DFT results

Within PBE, InCu$_3$O$_2$ (0001) (R-3m, no. 166) (9.8 Å thick film) (remark: doubtful: it includes the strain energy of another functional's geometry) is found to have a γ$_{surf}$ of 0.2 J m⁻².
AgSe (010) (C2/c, no. 15) (4.1 Å thick film) was studied in LDA, where its work function φ equals 5.4 eV.
Within rVV10, Ge substituting for Si in MgSiTe3 (R3m) (1 in 7) is found to have a lattice parameter along the a axis of 4.000 angstrom, a length of lattice vector c of 31.00 angstrom, an avg. dopant–NN distance (6 neighbors) of 2.954 angstrom and a relative change in mean atomic volume of 0.529 %.
A sheet of WSSe (R3m, no. 160) (3L) was studied in HSE06@PBE (remark: doubtful), where its E$_{vac}$ − E$_{CBM}$ equals 4.8 eV.
Within PBEsol, a (0001) film of AuAg$_3$ (≈7 Å thick, Ag → Cu substitution at the outermost Ag sites) (remark: doubtful) is found to have an electronic DOS in a window of about ±0.2 eV centered on the Fermi energy of 0.438 states/eV per atom.
Within PET-OMat-S (machine-learned potential), Ti on the Sb site in antimony(V) oxide (C2/c, no. 15) (1-in-8 replacement) is found to have a substitution energy of -3.8 eV.
Within SevenNet-l3i5 (machine-learned potential), PrNi$_2$B$_2$C (100) (I4/mmm, no. 139) (3.6 Å thick film) is found to have a γ$_{surf}$ of 1.5 J m⁻².
Within vdW-DF-cx, CoPtNi (001) (P2/m, no. 10) (6.4 Å thick film) (remark: doubtful: it includes the strain energy of another functional's geometry) is found to have a γ$_{surf}$ of 2.2 J m⁻².
In the lab, Co (phase not stated) shows a mean surface energy of 1.95 J/m² (at melting point). Within EAM (force field), dhcp cobalt (0001) (18.2 Å thick film) is found to have a γ$_{surf}$ of 2.3 J m⁻².
The (001) surface of Co4Cu (Immm) (6.1 Å film) was studied in PBE, where its magnetization M equals 1.4 μB per atom.
Hg substituting for Au in RbAu (Pm-3m) (1 in 16) was studied in RPBE+D3 (remark: doubtful), where its net μ$_{spin}$ per cell equals 0.000 μ_B and its largest on-site spin moment equals 0.000 μ_B.
A neutral Al vacancy (next to 6 Al and 6 Ni) in Ni2Al5 (P63/mmc) (28-atom cell, Ni-rich) was studied in r2SCAN, where its formation energy E$_f$ equals 0.4 eV.
Neutral antisite P on the Fe sublattice in filled skutterudite LaFe$_4$P$_{12}$ (34-atom simulation cell) was studied in PBE (remark: doubtful: the average over energy may be far from the value at the Fermi level itself, and can even change the other way), where its electronic DOS in a window of about ±0.4 eV centered on the Fermi energy equals 0.143 states/eV per atom.
Within PBEsol, Ga on the Si site in Ge$_2$SiN$_4$ (Imma, no. 74) (1-in-4 replacement) is found to have a lattice parameter along the a axis of 5.716 angstrom, a cell parameter along the b axis of 5.758 angstrom, a length of lattice vector c of 8.125 angstrom, an avg. dopant–NN distance (6 neighbors) of 2.031 angstrom and a relative change in mean atomic volume of 1.971 %.
Experiment gives KTaO3 (Pm-3m) a band gap of 3.6 eV (n-type). KTO (P4/mmm, no. 123) (biaxially strained by -1% in the (001) plane) was studied in PBEsol, where its computed largest gap near E$_F$ equals 2.046 eV and its computed energy gap between occupied and unoccupied states equals 2.046 eV.
ordered InSe$_{0.25}$S$_{0.75}$ (Pm-3m, no. 221) was studied in PET-MAD-S 1.6 (machine-learned potential), where its formation energy per atom equals -0.6 eV/atom.
IrPtGeSi (Pmn21) was studied in MACE-MPA-0 (machine-learned potential), where its Voigt–Reuss–Hill shear modulus equals 73.39 GPa and its Hill-averaged Young's modulus equals 195.2 GPa.
Within PBEsol, the (11-20) surface of Al2CO (P-6m2) (3.5 Å film) is found to have a γ$_{surf}$ of 1.2 J m⁻².
Ga$_2$AlP$_2$Sb (11-20) (P3m1, no. 156) (8.1 Å thick film) was studied in PBEsol, where its ionization potential (IP) equals 5.1 eV.
Within AM05, TiNbCo4 (F-43m) is found to have an electronic DOS in a window of about ±0.4 eV centered on the Fermi energy of 1.542 states/eV per atom, a degree of spin polarisation around E$_F$ of -10.46 % and a largest on-site spin moment of 0.422 μ_B.
The (010) surface of marcasite-type OsP2 (Pnnm) (8.8 Å film) was studied in HSE06, where its E$_{vac}$ − E$_{CBM}$ equals 5.0 eV.
chalcopyrite magnesium silicon arsenide (110) (10.5 Å thick film) was studied in r2SCAN+rVV10, where its E$_{vac}$ − E$_{CBM}$ equals 4.3 eV.
Experimentally, SiO2 (phase not stated) has a mean surface energy of 0.287 J/m² (surface free energy in vacuo). Within PBEsol, silica (100) (Pna2$_1$, no. 33) (10.2 Å thick film) is found to have a γ$_{surf}$ of 2.1 J m⁻².
Within PBEsol, ScZnAlO4 (R3m) is found to have an average volume per atom of 11 A^3/atom.